Calculated properties

Q: What does DFT-r2SCAN give for the (311) surface of YMgCu4 in F-43m?
A: The specific surface energy is 1.44 J/m^2.

Q: What does VASP (PBEsol, Makov-Payne) give for threefold vacancy beside Nb and Si in HfO2 at Δμ(O) = −3.4 eV (remark: Fermi level 2 eV below the conduction edge)?
A: The ΔE_form is 2.40 eV.

Task: estimate the DFT-HSE06 result for the lithium zinc hafnium oxide Li2ZnHfO4 in P2/c.
Answer: theoretical energy band gap 6.03 eV

Q: What does DFT-r2SCAN give for lithium antimonate in Fddd?
A: The E_f is -1.79 eV atom⁻¹.

Task: estimate the DFT-r2SCAN result for RbMgBO3 in P213.
Answer: theoretical energy band gap 5.13 eV

Task: estimate the DFT-r2SCAN result for Ra4Sr2Al9 intermetallic in R-3m.
Answer: net spin moment 0.00 μB/atom

Q: What does DFT-r2SCAN give for NiAsP in Pmn21 (element: C)?
A: The theoretical band gap after filling with carbon is 0.00 eV.

Task: estimate the PET-MAD, by classical dynamics result for the sodium barium oxide Na4BaO3 in R-3 (element: Na, temperature: 600, vacancies: 2).
Answer: base-10 logarithm of the sodium tracer diffusivity D* (or its upper bound) at 600 K and 2% vacancies on the Na sublattice, by MD using a universal MLIP -6.04 cm²/s and log σ_ion (or upper bound) for Na from uMLIP MD at T = 600 K and 2% Na-site vacancy concentration -0.75 S/cm

Task: estimate the DFT-r2SCAN result for LaCuBi2 in P4/nmm.
Answer: mass density 9.59 g cm⁻³, decomposition energy ΔEd (compound minus competing phases) 22 meV atom⁻¹, E_coh per atom 3.73 eV atom⁻¹ and DOS at the Fermi level 0.30 per eV per atom

Q: What does DFT-r2SCAN give for the protactinium iridium boride PaIr3B2 in C2/m?
A: The E_f is -0.40 eV atom⁻¹.

Q: What does DFT-r2SCAN give for the promethium rhodium arsenide PmRhAs in I41md (remark: 4f moments left out)?
A: The net spin moment is 0.00 μB/atom.

Q: What does r2SCAN+rVV10 give for the magnesium aluminum selenide MgAl2Se4 in R-3m?
A: The volume per atom is 23.9 Å³ per atom.

Task: estimate the r2SCAN+rVV10 result for Ga2SeS2 (110) in Imm2.
Answer: electron affinity (semilocal DFT) 4.51 eV and ionization energy (IE) calculated with a semilocal XC functional 5.63 eV

Q: What does our DFT code (PBEsol) give for Si: silicon with 2 N, 1 Si and 1 H added, in charge state +1, structure 38df44?
A: The energy relative to the starting structure is -0.79 eV.

Q: What does DFT-r2SCAN give for SnSi2O6 in C2?
A: The net spin moment is 0.00 μB/atom.

Q: What does DFT-r2SCAN give for the vanadium chromium boride V2CrB6 in P6/mmm?
A: The mass density is 5.20 g cm⁻³, the decomposition energy ΔEd (compound minus competing phases) is 6 meV atom⁻¹, the E_coh per atom is 6.18 eV atom⁻¹ and the DOS at the Fermi level is 0.40 per eV per atom.